Simulation summary

crystal	space group	case	theory	remark	minimum optical phonon frequency ω_min at the Γ point (imaginary modes negative) [cm⁻¹]
tetragonal Zn2TeSe	No. 115	+1% biaxial strain parallel to (100), zero out-of-plane strain	DFT (PBE)	-	60.34
tetragonal strontium titanium trioxide	No. 99	-	r2SCAN meta-GGA	doubtful	-49.36